According to BLYP, N3Sr3V (Cmcm, No. 63) (remark: doubtful: it includes the strain energy of another functional's geometry) has an E_form of -1.3 eV atom⁻¹.